Calculated properties

HSE run on MgGa2GeN4 (No. 121) finished: electron complexity factor (HSE06) = 1, HSE06 electron effective mass along the lightest direction = 0.23 mₑ, HSE06 electron effective mass along the heaviest direction = 0.23 mₑ, minimum vertical separation between the two lowest conduction bands near the CBM (HSE06) = 0.99 eV, assured n-type complexity factor calculated with the HSE06 hybrid functional = 1, assured DOS mass m_d* for electrons from HSE06 = 0.22 mₑ